When monoclinic TiMgNd2O6 (space group P2_1/c) is calculated with DFT (r2SCAN), the electron mass (along b) is 1.9 m_e, the electron mass (at 8° from c) is 3.9 m_e and the electron mass (at 8° from the normal to the bc plane) is 9.2 m_e.
We ran r2SCAN+rVV10 on BaSrMnS3 (space group Pnma) and found that its electron mass (along b) is 0.52 m_e, its electron mass (along a) is 0.64 m_e and its electron mass (along c) is 0.86 m_e.
When trigonal Ga2AgCsCl8 (space group P-3) is calculated with r2SCAN+rVV10, the electron mass (in the ab plane) is 0.48 m_e and the electron mass (along c) is 0.52 m_e.
We ran DFT (r2SCAN) on NaBi3O2(AsO4)2 (space group P1) and found that its electron mass (at 24° from [1−1−1]) is 0.34 m_e, its electron mass (at 22° from a) is 0.68 m_e and its electron mass (at 18° from [01−1]) is 1.6 m_e.
When monoclinic VInTe2O8 (space group P2_1/c) is calculated with r2SCAN+rVV10, the electron mass (along a) is 1.4 m_e, the electron mass (along b) is 5.4 m_e and the electron mass (normal to the ab plane) is 33 m_e.
When Rb2Ag2ThTe4 (space group C2/m) is calculated with r2SCAN+rVV10, the electron mass (along b) is 0.42 m_e, the electron mass (at 2° from c) is 0.51 m_e and the electron mass (at 2° from the normal to the bc plane) is 3.0 m_e.
When rhombohedral Cs2HI (space group R-3m) is calculated with r2SCAN+rVV10, the electron mass (in the ab plane) is 0.62 m_e and the electron mass (along c) is 0.46 m_e.
We ran r2SCAN+U on Ac3Al2CrO9 (space group P-3m1) and found that its electron mass (in the ab plane) is 2.1 m_e and its electron mass (along c) is 3.2 m_e.
We ran DFT (r2SCAN) on double perovskite OsCaSr2O6 and found that its electron mass (at 4° from c) is 3.6 m_e, its electron mass (along b) is 5.1 m_e and its electron mass (at 4° from the normal to the bc plane) is 17 m_e.
We ran DFT (r2SCAN) on trigonal HfRaTeO6 (space group P-31c) and found that its electron mass (in the ab plane) is 0.47 m_e and its electron mass (along c) is 1.3 m_e.
We ran DFT (r2SCAN) on tetragonal TaCaO2N (space group I4/mcm) and found that its electron mass (in the ab plane) is 0.81 m_e and its electron mass (along c) is 0.19 m_e.
When chkalovite (BeNa2Si2O6) is calculated with DFT (r2SCAN), the electron mass (along a) is 0.50 m_e, the electron mass (along b) is 0.51 m_e and the electron mass (along c) is 0.52 m_e.
When trigonal MnGeTeO6 (space group P-31c) is calculated with r2SCAN+U, the electron mass (in the ab plane) is 0.34 m_e and the electron mass (along c) is 0.48 m_e.
When L-cysteine form I (C3H7NO2S) is calculated with r2SCAN+rVV10, the electron mass (along c) is 1.5 m_e, the electron mass (along b) is 3.4 m_e and the electron mass (along a) is 3.5 m_e.
We ran DFT (r2SCAN) on triclinic AgSeO4 (space group P-1) and found that its electron mass (at 20° from [11−1]) is 1.5 m_e and its electron mass (at 29° from the normal to the bc plane) is 19 m_e.
When triclinic Sr2B5O9(OH)·H2O (space group P1) is calculated with DFT (r2SCAN), the electron mass (at 11° from the normal to the bc plane) is 0.57 m_e, the electron mass (at 11° from c) is 0.62 m_e and the electron mass (at 9° from b) is 0.65 m_e.